Crystal  Symmetry  Method  Remark  ΔE$_{mix}$ vs. Cmmm TiRh$_2$ and Cmmm TiAu$_2$ [meV/atom]
Ti$_2$Rh$_3$Au intermetallic  No. 10  r²SCAN  doubtful: the cell and its end members may not have kept one structure  -13.49